Al$_2$Co$_2$Ti (space group I4/mmm), at 4 gigapascals by GGA-PBEsol → magnetic moment 0.5 μB/atom
Mn$_7$S$_3$Te$_4$ (space group Imm2) by HSE (remark: not the ground state) → magnetic moment 2.5 μB/atom
HfLi$_3$Ti$_2$ (space group P4/mmm) by DFT-LDA → magnetic moment 0.0 μB/atom
BaCaFeS$_6$Sr (space group F$\bar{4}$3m) by HSE → magnetic moment 0.4 μB/atom
copper(III) fluoride (space group C2/m) by HSE06+D3(BJ) → magnetic moment 0.5 μB/atom
FeNi$_4$Rh (space group Amm2) by vdW-DF-C09 → magnetic moment 1.0 μB/atom
Cd$_3$Cu$_2$O$_6$Zn (space group C2) by HSE → magnetic moment 0.2 μB/atom
ZnMnP (space group P4/nmm) by DFT-LDA (remark: doubtful: it relaxed to a cell whose proportions differ from the given one's by over 8%) → magnetic moment 0.1 μB/atom
Fe$_5$Hf (space group F$\bar{4}$3m), at 2.5 gigapascals by r²SCAN → magnetic moment 1.9 μB/atom
Co$_4$PtSc (space group F$\bar{4}$3m) by r²SCAN → magnetic moment 1.1 μB/atom
Cu$_3$GaTi$_2$ (space group P4/mmm) by HSE → magnetic moment 0.3 μB/atom
MnPd5 (space group Cmmm) by HSE → magnetic moment 1.0 μB/atom
CoPd$_2$RuSi$_2$ (space group P$\bar{4}$m2) by AM05 → magnetic moment 0.3 μB/atom
La$_2$MgO$_6$V (space group R$\bar{3}$) by PBEsol+U → magnetic moment 0.1 μB/atom
AgAl$_2$CoLa (space group P4/mmm), lattice fixed to that of MgLaCoAl$_2$ by r²SCAN → magnetic moment 0.2 μB/atom
Ni$_3$Pt$_2$ (space group R$\bar{3}$m) by r²SCAN → magnetic moment 0.6 μB/atom